Computed values

According to r2SCAN meta-GGA, tetragonal Al8Ga [I4/mmm] has a formation energy of 0.02 eV per atom.
According to GGA-PBEsol, HfWTi2Si4 [Pm] has a formation energy of -0.64 eV per atom.